Simulation summary

- ordered InTe0.25Se0.5S0.25 (R3m), neutral point defect In_i, 32-atom cell, from the pure elements: PET-OMat-S+D3(BJ) (machine-learned potential) defect formation energy 1.11 eV
- ordered AlAs0.5Sb0.5 (P3m1), neutral point defect V_Al (next to 1 As and 3 Sb), 36-atom cell, from the pure elements: DFT (PBEsol) (remark: doubtful) defect formation energy 1.93 eV